According to r²SCAN, BeCaSnSiP4 in I-4 has a lowest zone-center optical phonon frequency (negative if imaginary) of 94.43 cm⁻¹, an ε∞ (isotropic average) of 9.179 and a directionally averaged long-wavelength refractive index of 3.030.